Computed values

compound	space group	system	functional	total magnetic moment per atom [μB/atom]
ScTiRuFe	F-43m	on the lattice of ScZrRuFe	DFT (PBEsol)	0.1